Computed values

crystal, method, "adsorption energy difference between the foot of the step and the terrace (step minus terrace, negative if the step is favored) [eV]"
"single iron adatom at the B-type step edge, with its triangular microfacet, on copper (111)", DFT (PBEsol), -0.874